First-principles data

When monoclinic LiCuSc₂Se₄ (space group Pm) is calculated with an optimally tuned hybrid (PBE-based, with a spin-orbit correction), the theoretical smallest vertical gap minus fundamental gap at the optimally tuned hybrid level is 0.25 eV. When rhombohedral TlRhGeSeS₃ (space group R-3) is calculated with an optimally tuned hybrid (PBE-based, with a spin-orbit correction), the theoretical smallest vertical gap minus fundamental gap at the optimally tuned hybrid level is 0.17 eV. We ran an optimally tuned hybrid (PBE-based, with a spin-orbit correction) on Sr2CaO3 (space group P-3m1) and found that its theoretical smallest vertical gap minus fundamental gap at the optimally tuned hybrid level is 0.19 eV. When orthorhombic CsCu₂VSe₄ (space group Ama2) is calculated with an optimally tuned hybrid (PBE-based, with a spin-orbit correction), the theoretical smallest vertical gap minus fundamental gap at the optimally tuned hybrid level is 0.13 eV. When tetragonal LiBe₂BO₄ (space group I-42m) is calculated with an optimally tuned hybrid (PBE-based), the theoretical smallest vertical gap minus fundamental gap at the optimally tuned hybrid level is 0.05 eV, the optimally tuned short-range exact-exchange fraction is 36.1 % and the spread of the WF selected for tuning is 0.78 Å². When CrVO4-type InPO₄ is calculated with an optimally tuned hybrid (PBE-based, with a spin-orbit correction), the theoretical smallest vertical gap minus fundamental gap at the optimally tuned hybrid level is 0.32 eV. We ran an optimally tuned hybrid (PBE-based, with a spin-orbit correction) on triclinic OsSi₂P₄ (space group P1) and found that its theoretical smallest vertical gap minus fundamental gap at the optimally tuned hybrid level is 0.27 eV. When monoclinic Cu₂ZnSiTe₂Se₂ (space group C2) is calculated with an optimally tuned hybrid (PBE-based, with a spin-orbit correction), the theoretical smallest vertical gap minus fundamental gap at the optimally tuned hybrid level is 0.00 eV. When tetragonal CuAl₂PN₄ (space group I-42m) is calculated with an optimally tuned hybrid (PBE-based, with a spin-orbit correction), the theoretical smallest vertical gap minus fundamental gap at the optimally tuned hybrid level is 1.08 eV. When AgAlTe2 (space group I-42d) is calculated with an optimally tuned hybrid (PBE-based, with a spin-orbit correction), the theoretical smallest vertical gap minus fundamental gap at the optimally tuned hybrid level is 0.00 eV. We ran an optimally tuned hybrid (PBE-based, with a spin-orbit correction) on monoclinic Cu₃Mg₂SbO₆ (space group C2/m) and found that its theoretical smallest vertical gap minus fundamental gap at the optimally tuned hybrid level is 0.00 eV. We ran an optimally tuned hybrid (PBE-based, with a spin-orbit correction) on orthorhombic CdAl₂Te₄ (space group Pmn2₁) and found that its theoretical smallest vertical gap minus fundamental gap at the optimally tuned hybrid level is 0.00 eV. We ran an optimally tuned hybrid (PBE-based, with a spin-orbit correction) on hexagonal Sr₁₀V₆O₂₅ (space group P-6) and found that its theoretical smallest vertical gap minus fundamental gap at the optimally tuned hybrid level is 0.00 eV. When Li3Ba4CuP4 (space group P63/mmc) is calculated with an optimally tuned hybrid (PBE-based, with a spin-orbit correction), the theoretical smallest vertical gap minus fundamental gap at the optimally tuned hybrid level is 0.00 eV. When RbAgIn2O4 (space group P-3m1) is calculated with an optimally tuned hybrid (PBE-based, with a spin-orbit correction), the theoretical smallest vertical gap minus fundamental gap at the optimally tuned hybrid level is 0.88 eV. When Li4GaAl3O8 (space group C2) is calculated with an optimally tuned hybrid (PBE-based, with a spin-orbit correction), the theoretical smallest vertical gap minus fundamental gap at the optimally tuned hybrid level is 0.00 eV. When orthorhombic LiGaSe₂ is calculated with an optimally tuned hybrid (PBE-based, with a spin-orbit correction), the theoretical smallest vertical gap minus fundamental gap at the optimally tuned hybrid level is 0.00 eV. When orthorhombic Ba₅Sb₂O₂ (space group Amm2) is calculated with an optimally tuned hybrid (PBE-based, with a spin-orbit correction), the theoretical smallest vertical gap minus fundamental gap at the optimally tuned hybrid level is 0.00 eV. We ran an optimally tuned hybrid (PBE-based) on orthorhombic Sc₂S₃ (space group Fddd) and found that its theoretical smallest vertical gap minus fundamental gap at the optimally tuned hybrid level is 0.03 eV, its optimally tuned short-range exact-exchange fraction is 30.0 % and its spread of the WF selected for tuning is 2.22 Å². We ran an optimally tuned hybrid (PBE-based, with a spin-orbit correction) on tetragonal Ba₃Ge₂Si₂Te (space group I-42m) and found that its theoretical smallest vertical gap minus fundamental gap at the optimally tuned hybrid level is 0.00 eV. When monoclinic W₂Si₂SeS₇ (space group Pc) is calculated with an optimally tuned hybrid (PBE-based, with a spin-orbit correction), the theoretical smallest vertical gap minus fundamental gap at the optimally tuned hybrid level is 0.00 eV. We ran an optimally tuned hybrid (PBE-based, with a spin-orbit correction) on TiSn2O6 (space group Cmm2) and found that its theoretical smallest vertical gap minus fundamental gap at the optimally tuned hybrid level is 0.00 eV. When LiNbO3-type LiTaO₃ is calculated with an optimally tuned hybrid (PBE-based, with a spin-orbit correction), the theoretical smallest vertical gap minus fundamental gap at the optimally tuned hybrid level is 0.02 eV. We ran an optimally tuned hybrid (PBE-based, with a spin-orbit correction) on orthorhombic Rb₂CdZnH₂Te₂ (space group Pna2₁) and found that its theoretical smallest vertical gap minus fundamental gap at the optimally tuned hybrid level is 0.00 eV. When tetragonal Ba₆In₂O₈(O₂) (space group I4/m) is calculated with an optimally tuned hybrid (PBE-based, with a spin-orbit correction), the theoretical smallest vertical gap minus fundamental gap at the optimally tuned hybrid level is 0.00 eV. We ran an optimally tuned hybrid (PBE-based, with a spin-orbit correction) on monoclinic Ca₃BiI₃ (space group P2₁/m) and found that its theoretical smallest vertical gap minus fundamental gap at the optimally tuned hybrid level is 0.00 eV. When triclinic K₁₅In₇Ir₈O₃₀ (space group P-1) is calculated with an optimally tuned hybrid (PBE-based, with a spin-orbit correction), the theoretical smallest vertical gap minus fundamental gap at the optimally tuned hybrid level is 0.05 eV. When CaMg2Zr3N6 (space group P-3m1) is calculated with an optimally tuned hybrid (PBE-based, with a spin-orbit correction), the theoretical smallest vertical gap minus fundamental gap at the optimally tuned hybrid level is 0.68 eV. We ran an optimally tuned hybrid (PBE-based, with a spin-orbit correction) on cubic K₂Sn₂O₃ (space group I2₁3) and found that its theoretical smallest vertical gap minus fundamental gap at the optimally tuned hybrid level is 0.02 eV.